Calculated properties

| Crystal | Symmetry | Theory | Result |
|---|---|---|---|
| LiZn2AlSe4 | I-42m | r²SCAN+rVV10 | ρ 4.43 g/cm³; energy relative to competing phases 6 meV per atom; energy of cohesion 3.47 eV per atom |
| BaPoO3 | R-3c | DFT-r2SCAN | ρ 7.70 g/cm³; energy relative to competing phases -28 meV per atom; energy of cohesion 4.47 eV per atom |
| TbNiPtGe | Pna21 | DFT-PBE | ρ 11.43 g/cm³; energy relative to competing phases 44 meV per atom; DOS(EF) 0.38 per eV per atom |
| NaSrSb | P-62m | r²SCAN+rVV10 | ρ 4.09 g/cm³; energy relative to competing phases -79 meV per atom; energy of cohesion 2.99 eV per atom |
| Na4Zr5S11 | P2/m | DFT-PBEsol | ρ 3.31 g/cm³; DOS(EF) 0.28 per eV per atom |
| C2 Mn1 Na1 O6 | P-1 | r²SCAN+U | ρ 3.15 g/cm³; energy relative to competing phases -47 meV per atom |
| K1 Li1 S1 | P4/nmm | r²SCAN+rVV10 | ρ 2.04 g/cm³; energy relative to competing phases -51 meV per atom; energy of cohesion 3.32 eV per atom |
| K4GaF5 | P1 | r²SCAN+rVV10 | ρ 2.95 g/cm³; energy of cohesion 3.81 eV per atom |